DFT results

r²SCAN gives WRuNi₂ (I4̄m2, no. 119) a phonon-induced electrical resistivity parallel to the basal plane at 300 K of 21.95 μΩ-cm, a ρ_c (phonon-limited, 300 K) of 15.66 μΩ-cm, an EPC constant λ of 0.325 and an electronic mean free path ℓ at 300 K of 6.023 nm.